Within LDA, In5Zn (space group Cmmm) is found to have a mean density of states in a window of roughly ±0.2 eV centred on E_F of 0.453 states/eV per atom.
Au1 Pd2 Sc2 Zn1 (space group Amm2) was studied in WC, where its mean density of states in a window of roughly ±0.2 eV centred on E_F equals 0.467 states/eV per atom.
Within r2SCAN+SOC, Pd8 Te1 (space group I4/mmm) is found to have a mean density of states in a window of roughly ±0.2 eV centred on E_F of 0.971 states/eV per atom.
Within LDA, NbW3MoC5 (space group P3m1) is found to have a mean density of states in a window of roughly ±0.2 eV centred on E_F of 0.280 states/eV per atom.